Simulation summary

We ran LC-ωPBE-D3(BJ)/SMD//B3LYP-D4 on the B-O bond-breaking reaction of water with the borosilicate glass model B(OH)2-OSi(OH)3 in aqueous solution (associative mechanism in pure water, 2 extra explicit H2O, alternative to the lowest-energy path found) (remark: this method missed its lab check) and found that its Δ‡G at 25 °C (greatest increase from the reactants or any preceding local minimum) is 71.4 kJ/mol.

When the aqueous cleavage of the Si-O bond of Si(CH=CH2)(CH3)2-OSiH3 (a cluster model of a silylated oxide or low-k film) by HF with H3O⁺ (direct mechanism with no adduct intermediate, 3 additional explicit waters, preformed etchant complex at 1 mol/L) is calculated with LC-ωPBE-D3(BJ)/SMD//B3LYP-D4 (remark: this method missed its lab check), the Δ‡G at 25 °C (greatest increase from the reactants or any preceding local minimum) is 82.8 kJ/mol and the log10 of the Eyring rate constant per bond (s⁻¹) at 25 °C and 1 M preassociated etchant is -1.7.

We ran ωB97M-V/SMD//B3LYP-D4 on the aqueous oxidation of the Si-H bond of SiH2(CH3)-H (a cluster model of hydrogen-rich SiC or SiCO) by H2O2 (3 extra explicit waters, c(etchant) = 1 mol/L, oxidation in one step) (remark: this method missed its lab check) and found that its Δ‡G at 25 °C (greatest increase from the reactants or any preceding local minimum) is 143.8 kJ/mol, its log10 of the reaction rate per bond in 1/s from the Eyring equation at 25 °C with 1 M etchant is -12.4 and its log_10 of the per-bond second-order Eyring rate constant (M⁻¹ s⁻¹) at 25 °C in the dilute limit is -12.4.

We ran LC-ωPBE-D3(BJ)/SMD//B3LYP-D4 on the aqueous cleavage of the Si-O bond of the silicon oxynitride cluster model Si(NH2)(OH)2-OSiH3 by HF with HCl (3 extra explicit H2O, [preassociated etchant] = 1 M, associative alternative to the lowest-energy path found) (remark: this method missed its lab check; rough, as a constrained structure stands in for a saddle) and found that its Δ‡G at 25 °C (greatest increase from the reactants or any preceding local minimum) is 44.5 kJ/mol.

When the cleavage of the Ga–O bond by aqueous HF2⁻ in the GaCl2(H2O)-OGa(OH)2(H2O) cluster model of Ga2O3 (microsolvated by 3 additional H2O, etchant at 1 M, associative route (new group binds the metal first), not the lowest identified) is calculated with LC-ωPBE-D3(BJ)/SMD//B3LYP-D4 (remark: this method missed its lab check; the metal has fewer neighbors than in many solids, so may react far more easily than its film; the metal may hold too few waters; ωB97M-V's barriers on metals are below measured ones; forms with a further bridge, which can be much lower, were left out), the Δ‡G at 25 °C (greatest increase from the reactants or any preceding local minimum) is 27.5 kJ/mol.

We ran ωB97M-V/SMD//B3LYP-D4 on the aqueous cleavage of the Si-O bond of Si(OSiH3)2(NH2)-OSiH3 (a cluster model of silicon oxynitride) by OH⁻ (3 further explicit waters, etchant at 1 mol/L, associative path) (remark: this method missed its lab check; probably overstates the barrier, as another protonated group would leave first) and found that its effective activation Gibbs energy at 25 °C (maximum rise above the lowest preceding minimum, reactants and off-path minima included) is 45.1 kJ/mol.

When reaction of aqueous OH⁻ with the B(NH2)2–NHB(NH2)2 cluster (BN model) breaking the B–N bond (microsolvated by 3 extra waters, 1 mol/L etchant, associative route) is calculated with LC-ωPBE-D3(BJ)/SMD//B3LYP-D4 (remark: this method missed its lab check), the Δ‡G at 25 °C (greatest increase from the reactants or any preceding local minimum) is 104.3 kJ/mol and the log10 of the reaction rate per bond in 1/s from the Eyring equation at 25 °C with 1 M etchant is -5.5.

We ran DLPNO-CCSD(T)/CBS//B3LYP-D4 plus ωB97M-V/SMD solvation on the aqueous cleavage of the Si-N bond of SiCl(OH)2-NHSiH3 (a cluster model of nitride with leftover Cl) by two HF (associative reaction path, 1 M etchant as a preformed complex, 3 added explicit waters) (remark: this method missed its lab check; ωB97M-V's Si-N barriers are far below those from measured etch rates) and found that its Δ‡G at 25 °C (greatest increase from the reactants or any preceding local minimum) is 58.7 kJ/mol and its log10 of the Eyring rate constant per bond (s⁻¹) at 25 °C and 1 M preassociated etchant is 2.5.

We ran r²SCAN-D4/SMD//B3LYP-D4 on acid-assisted Si–H hydrolysis of SiF3-H in water (acid: H3O⁺) (1 M etchant, 3 more waters treated explicitly, associative channel, distinct from the lowest-lying path found) (remark: this method missed its lab check; probably too high, as the hydronium must stay beside the bond) and found that its Δ‡G at 25 °C (greatest increase from the reactants or any preceding local minimum) is 85.2 kJ/mol.

When the aqueous reaction in which ClO⁻ oxidizes the silicon–silicon bond of SiH2-Si on an edge of the hydrogen-capped ten-silicon cage representing the silicon (100) face (stepwise oxidation mechanism, 3 additional explicit waters, etchant concentration 1 mol/L) is calculated with ωB97M-V/SMD//B3LYP-D4 (remark: this method missed its lab check; only the oxidant's O transfer was searched, and its Cl transfer may be much faster), the Δ‡G at 25 °C (greatest increase from the reactants or any preceding local minimum) is 61.2 kJ/mol, the log10 of the reaction rate per bond in 1/s from the Eyring equation at 25 °C with 1 M etchant is 2.1 and the log_10 of the per-bond second-order Eyring rate constant (M⁻¹ s⁻¹) at 25 °C in the dilute limit is 2.1.

We ran ωB97M-V/SMD//B3LYP-D4 on the aqueous cleavage of the Si-Ge bond of Si(GeH3)3-GeH3 (a cluster model of SiGe) by NH2O⁻ (3 further explicit waters, etchant at 1 mol/L, associative path) (remark: this method missed its lab check; ωB97M-V's barriers for Ge and SiGe are far above those from measured etch rates) and found that its Δ‡G at 25 °C (greatest increase from the reactants or any preceding local minimum) is 70.8 kJ/mol, its log10 of the reaction rate per bond in 1/s from the Eyring equation at 25 °C with 1 M etchant is 0.4 and its log_10 of the per-bond second-order Eyring rate constant (M⁻¹ s⁻¹) at 25 °C in the dilute limit is 0.4.

When the aqueous cleavage of the Zr-O bond of Zr(OSiH3)2(OH)-OSiH3 (a cluster model of a silicate of Zr) by HF with H3O⁺ (3 further explicit waters, etchant at 1 mol/L, its parts already together, an alternative to the lowest path found, a path on which the metal first binds the new group) is calculated with r²SCAN-D4/SMD//B3LYP-D4 (remark: this method missed its lab check; the metal has fewer neighbors than in many solids, so may react far more easily than its film; the metal may hold too few waters; ωB97M-V's barriers on metals are below measured ones; forms with a further bridge, which can be much lower, were left out), the Δ‡G at 25 °C (greatest increase from the reactants or any preceding local minimum) is 29.7 kJ/mol.

When Si-O bond cleavage in Si(CH2CH2CF3)(OH)2-OSiH3 by HF2⁻ in water (cluster model of a low-k film or silane monolayer) (microsolvated by 3 extra waters, 1 mol/L etchant, associative route) is calculated with r²SCAN-D4/SMD//B3LYP-D4 (remark: this method missed its lab check), the Δ‡G at 25 °C (greatest increase from the reactants or any preceding local minimum) is 54.6 kJ/mol and the log10 of the reaction rate per bond in 1/s from the Eyring equation at 25 °C with 1 M etchant is 3.2.

We ran ωB97M-V/C-PCM//B3LYP-D4 on the splitting of the Ge-Ge bond by HF under aqueous conditions in the Ge(GeH3)(OH)2-GeH3 cluster representing germanium (microsolvated by 6 extra waters, 1 mol/L etchant, associative route) (remark: this method missed its lab check; ωB97M-V's barriers for Ge and SiGe are far above those from measured etch rates) and found that its Δ‡G at 25 °C (greatest increase from the reactants or any preceding local minimum) is 130.8 kJ/mol and its log10 of the reaction rate per bond in 1/s from the Eyring equation at 25 °C with 1 M etchant is -10.1.

We ran LC-ωPBE-D3(BJ)/SMD//B3LYP-D4 on the Zr-N bond-breaking reaction in wet etching of an oxidized zirconium nitride surface (modeled as the cluster Zr(OH)3-NHZr(OH)3) by aqueous H3PO4 (1 M etchant, 3 more waters treated explicitly, bond from the metal to the incoming group forms first) (remark: this method missed its lab check; the metal has fewer neighbors than in many solids, so may react far more easily than its film; the metal may hold too few waters; ωB97M-V's barriers on metals are below measured ones; forms with a further bridge, which can be much lower, were left out) and found that its effective activation Gibbs energy at 25 °C (maximum rise above the lowest preceding minimum, reactants and off-path minima included) is 67.5 kJ/mol and its log10 of the reaction rate per bond in 1/s from the Eyring equation at 25 °C with 1 M etchant is 1.0.

We ran ωB97M-V/C-PCM//B3LYP-D4 on Si–Ge oxidation by HO2⁻(aq) in SiGe modeled as the SiF3-Ge(GeH3)3 cluster (stepwise oxidation mechanism, 3 additional explicit waters, etchant concentration 1 mol/L) (remark: this method missed its lab check; another path, with a much lower barrier, may be taken instead; ωB97M-V's barriers for Ge and SiGe are far above those from measured etch rates) and found that its Δ‡G at 25 °C (greatest increase from the reactants or any preceding local minimum) is 34.2 kJ/mol and its log10 of the reaction rate per bond in 1/s from the Eyring equation at 25 °C with 1 M etchant is 6.8.